First-principles data

rev-vdW-DF2 gives CoCl adsorbed on the mixed aluminum/cobalt-terminated (110) face of CoAl already covered with 6.6 hydrogen atoms per square nanometer (periodic surface cell of 0.91 square nanometres) a net Bader charge on the adsorbate of -0.48 e, a work function change on adsorption of 0.79 eV and a highest harmonic wavenumber of the adsorbate of 430 cm-1.
PBEsol on r2SCAN geometries predicts that Zn on Si's site in CoSi2 [Fm-3m] (rich limits set by the pure elements or spontaneous vacancies, ignoring other compounds) (remark: not checked against measurements) has a solution energy (Co-rich, Zn from bulk Zn) of 0.58 eV and a solution energy (Si-rich, Zn from bulk Zn) of 1.45 eV.
RPBE on r2SCAN geometries predicts that a Ga interstitial defect in Nb1 Si2 [No. 180] (remark: not checked against measurements; it pushes an atom of Si off its site) has a solution energy (against bulk Ga) of 3.55 eV.
DD-r2SCAN predicts that Sc on the Si site adjacent to B on the C site in 4H-SiC [No. 186] (most stable geometry for each charge state) (remark: not checked against measurements) has a lowest principal value of the elastic dipole (positive if it expands the crystal) (charge -1, Fermi level at the valence band top) of 14.3 eV, a middle principal value of the elastic dipole (positive if it expands the crystal) (charge -1, Fermi level at the valence band top) of 22.2 eV and a highest principal value of the elastic dipole (positive if it expands the crystal) (charge -1, Fermi level at the valence band top) of 23.4 eV.
RPBE ΔSCF on r2SCAN+rVV10 geometries predicts that a C atom (bonded to H and 2 C; one of 5 alike) of intact adsorbed benzaldehyde on Mo(110), with half a layer of O in threefold hollows (2×1) (coverage 0.89 per nm²) (remark: not checked against measurements) has a core-level C 1s binding-energy shift (relative to C bonded to H and 2 C in gaseous benzaldehyde, a mean over 5 such atoms, after adding the adsorbate-free surface's work function) of -1.82 eV.
HSE06-D3(BJ)//r2SCAN+rVV10 gives the reaction Ca* + 2 CH3OH(g) → Ca vacancy holding 2 H + Ca(OCH3)2(g) at a top Ca atom (originally bonded to 5 O) on clean CaO(100) (in-plane supercell area: 1.37 nm2) (remark: r2SCAN+rVV10 missed its lab check on which materials etch) an overall reaction energy per atom removed of 2.22 eV.
LAK on r2SCAN geometries predicts that an O atom (bonded to 2 In and 1 Ga at 1.82 to 2.06 Å) in a-In-Ga-O (cation ratio In:Ga = 2:1) (pristine, quenched model 7) (remark: such values missed their lab check; a learned potential made the glass) has a quadrupole coupling C_Q of ¹⁷O of 4.50 MHz.
harmonic transition-state theory on r2SCAN+rVV10//rev-vdW-DF2 gives Si2H6* → SiH3SiH2* + H* on I-precovered, Si-terminated tetragonal MoSi2(112) (5.6 I/nm²) (periodic surface cell of 1.24 square nanometres) (remark: the same calculation in rev-vdW-DF2 missed its lab check on clean surfaces' barriers; the surface itself rearranges; the barrier may be far too high, as the path may not begin at the reactant's lowest pose; the layer rearranges into a higher form than its reference, and a lower one may exist; the search may have missed a lower arrangement of the layer) a log10 of the forward rate constant in s⁻¹ (200 °C) of 4.1, a log10 of the forward rate constant in s⁻¹ (300 °C) of 5.3 and a log10 of the forward rate constant in s⁻¹ (400 °C) of 6.1.
optB86b-vdW on r2SCAN geometries predicts that vacancy-mediated Sb diffusion in C1 Zr1 [No. 225] (substitutional on the C site, paired with a C vacancy, chemical potentials limited by the elemental phases or spontaneous vacancy formation, competing compounds neglected) (remark: the same calculation in r2SCAN missed its lab check; diffusion in real samples may be far faster) has an activation energy of diffusion with equilibrium vacancies (Zr-rich) of 3.26 eV and an activation energy of diffusion with equilibrium vacancies (C-rich) of 4.45 eV.
r2SCAN+rVV10 gives the band of the rock of CH3 bonded to N (mixed with the antisymmetric N-C stretch of CH3 bonded to N; the 3rd highest in wavenumber of 3 such; one mode per cell) at the reacting site after the step O-SiMe3* + Sn(NMe2)4 → O-Sn(NMe2)3* + SiMe3(NMe2) (earlier: SiMe3(NMe2) binds at O-H and loses NMe2 as HNMe2) on α-cristobalite SiO2(101) with 4.9 single silanols per nm² (1.6 nm² cell) (remark: the product may have lower forms) a share of the named motion in the band of 49 %.
DFT (r2SCAN) predicts that Sn diffusion along the coincidence interface between Ru (0001) and the Ti-terminated (111) face of TiN (16:13 coincidence cell, rotation angle 13.9°, TiN strained by 0.3% and 0.3%) (remark: this method missed its lab check; an idealized interface) has an energy of the substitutional Sn above the most stable state of Sn there of 0.00 eV and an energy of the pair of substitutional Sn and a vacancy on Ru sites above the most stable state of Sn there of 1.35 eV.
r2SCAN on r2SCAN+rVV10 geometries gives a surface Ti atom (bonded to 5 O, and to O of the adsorbate; 1.5 Å below the adsorbate-free surface's top heavy atom) beside the adsorbed product of the step O-Ti(OtBu)3* + H2O → O-Ti(OH)(OtBu)2* + tBuOH (earlier: Ti(OtBu)4 binds at O-H and loses OtBu as tBuOH) on hydroxylated anatase TiO2(001), with 4.7 terminal OH per nm² (coverage 0.78 per nm²) (remark: the real surface's full reconstruction is left out; the product may have lower forms) a Bader charge of Ti (ground state) of 2.32 e and a Bader charge of Ti (with the core hole, counting its charge) of 2.11 e.